Calculated properties

We ran r²SCAN on Ba3AuH5 [P-6m2] and found that its energy above competing phases is 63 meV/atom. When InOOH-type ScO(OH) is calculated with r²SCAN+rVV10, the energy above competing phases is 8 meV/atom. We ran r²SCAN on ZnB2O4 [I-4] and found that its energy above competing phases is 38 meV/atom. We ran r²SCAN on Mg4Ga3B6 [R-3m] and found that its energy above competing phases is 45 meV/atom and its states at Fermi level is 0.27 per eV per atom. We ran r²SCAN+rVV10 on AlGe6VO16 [Pmmm] and found that its energy above competing phases is 18 meV/atom. We ran r²SCAN+D4 on PtTe [R-3m] and found that its energy above competing phases is -6 meV/atom and its states at Fermi level is 0.44 per eV per atom. We ran r²SCAN on Pa2NiIn4Bi2 [I4/mmm] and found that its energy above competing phases is 52 meV/atom. We ran r²SCAN on Nb3NiSi3 [Immm] and found that its energy above competing phases is 33 meV/atom and its states at Fermi level is 0.28 per eV per atom. When TcMn3Sb2 [P-4m2] is calculated with r²SCAN, the energy above competing phases is -1 meV/atom and the states at Fermi level is 0.60 per eV per atom. We ran r²SCAN on SrMgGeO4 [Pnma] and found that its energy above competing phases is 22 meV/atom. When RhCu6Au [Fm-3m] is calculated with r²SCAN, the energy above competing phases is 13 meV/atom and the states at Fermi level is 0.44 per eV per atom. We ran r²SCAN+rVV10 on KHF2 [Pnnm] and found that its energy above competing phases is 30 meV/atom. We ran r²SCAN+rVV10 on Cs2Cd2O3 [C2/m] and found that its energy above competing phases is 6 meV/atom. When SrCdClF3 [P4/nmm] is calculated with r²SCAN+rVV10, the energy above competing phases is 50 meV/atom. We ran optB86b-vdW on TlBiCl6 [C2/m] and found that its energy above competing phases is 24 meV/atom. When Tc2Al2GeSi [Pc] is calculated with r²SCAN, the energy above competing phases is 37 meV/atom. When Ti2SnH3 [I4/mmm] is calculated with r²SCAN, the energy above competing phases is 24 meV/atom and the states at Fermi level is 0.40 per eV per atom. When Au2ZrGa [Fm-3m] is calculated with r²SCAN, the energy above competing phases is 95 meV/atom and the states at Fermi level is 0.30 per eV per atom. When TlBiO2 [C2/c] is calculated with r²SCAN+rVV10, the energy above competing phases is 31 meV/atom. We ran r²SCAN on ZnGa7Te8 [R3m] and found that its energy above competing phases is 121 meV/atom, its cohesive energy is 2.81 eV/atom and its states at Fermi level is 0.02 per eV per atom. We ran r²SCAN+rVV10 on KMgP [P4/nmm] and found that its energy above competing phases is -172 meV/atom. When KLiO [Cmce] is calculated with r²SCAN, the energy above competing phases is 8 meV/atom. We ran r²SCAN on Th3Pt4Cu4 [Immm] and found that its energy above competing phases is 46 meV/atom and its states at Fermi level is 0.51 per eV per atom. When Ca2Ir2I [P-6m2] is calculated with r²SCAN, the energy above competing phases is -14 meV/atom and the states at Fermi level is 0.35 per eV per atom. We ran r²SCAN on Pr3Pd6Ga2 [Im-3m] and found that its energy above competing phases is 28 meV/atom and its states at Fermi level is 0.67 per eV per atom. We ran r²SCAN on LiAlW2O8 [C2/c] and found that its energy above competing phases is -17 meV/atom. We ran r²SCAN+rVV10 on AuBi [R-3m] and found that its energy above competing phases is 30 meV/atom and its states at Fermi level is 0.45 per eV per atom. When CaPtAl4Si2 [P-3m1] is calculated with r²SCAN, the energy above competing phases is 7 meV/atom and the states at Fermi level is 0.22 per eV per atom. When Na3NO4 [P-421c] is calculated with r²SCAN, the energy above competing phases is 32 meV/atom. We ran r²SCAN on UAl2Si2 [P-3m1] and found that its energy above competing phases is 36 meV/atom and its states at Fermi level is 0.52 per eV per atom. We ran r²SCAN on Ba3ZrO5 [P4/mmm] and found that its energy above competing phases is 15 meV/atom. We ran r²SCAN+rVV10 on Ba5W2O11 [C2/m] and found that its energy above competing phases is 23 meV/atom.